Simulation summary

## baddeleyite (zirconium(IV) oxide), defect pair of fluorine on the oxygen site and hafnium on the zirconium site, charge 0, spin 1/2, on the O site with 3 Zr at a mean 2.09 Å, about C1 symmetry, nucleus: Zr with 7 O at 2.04 to 2.28 Å, 3.37 Å from the atom with the most spin
r2SCAN on HSE06 geometries results
remark: hardly checked against measurements for such a metal; the orbital term is left out, and may be large; the isotropic part lacks core polarization; in a test radical the isotropic part was over 25% off the all-electron value
anisotropic component (A∥ − A_iso)/2 of the ⁹¹Zr hyperfine tensor: -1.33 MHz